Simulation summary

r²SCAN+SOC run on tetragonal Y2CrO6 [No. 121] finished: energy separation of the spin-split valence bands = 0.00 meV, conduction-band spin splitting = 0.00 meV
r²SCAN+SOC run on triclinic C10H13ClN4O5S2 [No. 2] finished: energy separation of the spin-split valence bands = 0.00 meV, VB spin-splitting coefficient α = 0.00 eV Å, conduction-band spin splitting = 0.00 meV, k-linear conduction-band spin-splitting coefficient = 0.00 eV Å
r²SCAN+SOC run on rhombohedral AcMgGeI [No. 166] finished: energy separation of the spin-split valence bands = 0.00 meV, VB spin-splitting coefficient α = 0.00 eV Å, conduction-band spin splitting = 0.00 meV, k-linear conduction-band spin-splitting coefficient = 0.00 eV Å
r²SCAN+SOC run on orthorhombic Ba2OBr2 [No. 72] finished: energy separation of the spin-split valence bands = 0.00 meV, VB spin-splitting coefficient α = 0.00 eV Å, conduction-band spin splitting = 0.00 meV, k-linear conduction-band spin-splitting coefficient = 0.00 eV Å
r²SCAN+SOC run on orthorhombic PbInBr2Cl [No. 63] finished: energy separation of the spin-split valence bands = 0.00 meV, VB spin-splitting coefficient α = 0.00 eV Å, conduction-band spin splitting = 0.00 meV, k-linear conduction-band spin-splitting coefficient = 0.00 eV Å
r²SCAN+SOC run on monoclinic Ba3PbO4 [No. 12] finished: energy separation of the spin-split valence bands = 0.00 meV, VB spin-splitting coefficient α = 0.00 eV Å, conduction-band spin splitting = 0.00 meV, k-linear conduction-band spin-splitting coefficient = 0.00 eV Å
r²SCAN+SOC run on monoclinic C12H21F2NO3S [No. 4] finished: energy separation of the spin-split valence bands = 0.00 meV, conduction-band spin splitting = 0.00 meV
r²SCAN+SOC run on monoclinic Tl2ThBr4Cl2 [No. 12] finished: energy separation of the spin-split valence bands = 0.00 meV, VB spin-splitting coefficient α = 0.00 eV Å, conduction-band spin splitting = 0.00 meV, k-linear conduction-band spin-splitting coefficient = 0.00 eV Å